First-principles data

| Crystal | Symmetry | Case | Method | Remark | Lattice thermal conductivity at 200 K [W/(m K)] | Lattice thermal conductivity at 400 K [W/(m K)] | Lattice thermal conductivity at 600 K [W/(m K)] |
|---|---|---|---|---|---|---|---|
| boron nitride (BN) | F-43m | Mg substituting for B (Mg_B), charge -1, no free-carrier scattering, 1e20 defects/cm³ | PBEsol (partly with r²SCAN force constants) + T-matrix and Boltzmann transport | the same calculation in r2SCAN missed its lab check on dopants that give free carriers; the defect's scattering is probably a little low | 737 | 327 | 266 |
| wurtzite gallium nitride | P63mc | Bi substituting for Ga (Bi_Ga), neutral, 1e20 defects/cm³, averaged over directions | PBEsol (partly with r²SCAN force constants) + T-matrix and Boltzmann transport | the same calculation in r2SCAN missed its lab check | 99.4 | 64.5 | 48.9 |
| ZnInGaO4 | R3m | Pt on In's site, ordered model, charge +1, no free-carrier scattering, 1e20 defects/cm³, averaged over directions | r²SCAN + T-matrix and Boltzmann transport | this method missed its lab check on dopants that give free carriers; the defect's scattering is probably a little low; the real, disordered material conducts heat much less well | 37.8 | 16.1 | 10.3 |
| C | Fd-3m | Nb on C's site, charge -1, 2 unpaired electrons, no free-carrier scattering, 1e20 defects/cm³ | PBEsol (partly with r²SCAN force constants) + T-matrix and Boltzmann transport | the same calculation in r2SCAN missed its lab check on dopants that give free carriers; leaves out scattering by the defect's spin or reorientation; from a small supercell, whose images affect the defect strongly | 631 | 431 | 385 |
| diamond-cubic Ge | Fd-3m | Se on Ge's site, neutral, 1e20 defects/cm³ | PBEsol (partly with r²SCAN force constants) + T-matrix and Boltzmann transport | the same calculation in r2SCAN missed its lab check; rough, as its electronic state depends on the k-points; the host's gap nearly or wholly closes in this functional; the force constants are rough | 45.6 | 25.3 | 17.3 |
| 3C-SiC | F-43m | In on C's site, charge +2, 3 unpaired electrons, no free-carrier scattering, 1e20 defects/cm³ | HSE06 (partly with r²SCAN force constants) + T-matrix and Boltzmann transport | the same calculation in r2SCAN missed its lab check on dopants that give free carriers; the defect's scattering is probably a little low; leaves out scattering by the defect's spin or reorientation; may not be converged in the phonon mesh; from a small supercell, whose images affect the defect strongly | 222 | 154 | 118 |
| wurtzite aluminum nitride | - | P substituting for Al (P_Al), charge -2, P relaxed off the site, no free-carrier scattering, 1e20 defects/cm³, averaged over directions | HSE06 (partly with r²SCAN force constants) + T-matrix and Boltzmann transport | the same calculation in r2SCAN missed its lab check on dopants that give free carriers; the defect's scattering is probably a little low | 129 | 81.0 | 62.0 |
| beta-gallium oxide | C2/m | Ta substituting for Ga (Ta_Ga), octahedral Ga site, charge +2, no free-carrier scattering, 1e20 defects/cm³, averaged over directions | r²SCAN + T-matrix and Boltzmann transport | this method missed its lab check on dopants that give free carriers; the defect's scattering is probably a little low | 20.2 | 10.6 | 7.31 |
| wurtzite indium nitride | P63mc | P substituting for N (P_N), neutral, 1e20 defects/cm³, averaged over directions | PBEsol (partly with r²SCAN force constants) + T-matrix and Boltzmann transport | the same calculation in r2SCAN missed its lab check; the host's gap nearly or wholly closes in this functional | 94.1 | 49.7 | 33.5 |
| AlSb | F-43m | P on Sb's site, neutral, 1e20 defects/cm³ | HSE06 (partly with r²SCAN force constants) + T-matrix and Boltzmann transport | the same calculation in r2SCAN missed its lab check | 46.2 | 26.0 | 18.1 |
| zincblende gallium phosphide | F-43m | Y substituting for Ga (Y_Ga), neutral, 1e20 defects/cm³ | r²SCAN + T-matrix and Boltzmann transport | this method missed its lab check | 47.4 | 26.1 | 18.6 |
| bixbyite indium oxide | - | Be substituting for In (Be_In), C2-symmetric In site, charge -1, Be relaxed off the site, no free-carrier scattering, 1e20 defects/cm³ | r²SCAN + T-matrix and Boltzmann transport | this method missed its lab check on dopants that give free carriers; the defect's scattering is probably a little low | 17.8 | 8.56 | 5.88 |
| ZB gallium arsenide | - | Al substituting for Ga (Al_Ga), neutral, 1e20 defects/cm³ | PBEsol (partly with r²SCAN force constants) + T-matrix and Boltzmann transport | the same calculation in r2SCAN missed its lab check | 50.0 | 23.4 | 14.8 |
| c-silicon | - | C at an interstitial site (C_i), neutral, 1e20 defects/cm³ | PBEsol (partly with r²SCAN force constants) + T-matrix and Boltzmann transport | the same calculation in r2SCAN missed its lab check; rough, as its electronic state depends on the k-points; rough, as it relaxed to another structure than r2SCAN's; that move may be an artifact of one k-point; rough, as its distortion may be an artifact of one k-point | 65.2 | 39.0 | 28.5 |
| bromellite (beryllium oxide) | - | N substituting for O (N_O), charge -1, no free-carrier scattering, 1e20 defects/cm³, averaged over directions | HSE06 (partly with r²SCAN force constants) + T-matrix and Boltzmann transport | the same calculation in r2SCAN missed its lab check on dopants that give free carriers; the defect's scattering is probably a little low; the change in the bonds probably reaches beyond the atoms calculated | 599 | 225 | 138 |
| zinc-blende BP | F-43m | Sn on P's site, charge -1, no free-carrier scattering, 1e20 defects/cm³ | r²SCAN + T-matrix and Boltzmann transport | this method missed its lab check on dopants that give free carriers | 222 | 116 | 83.4 |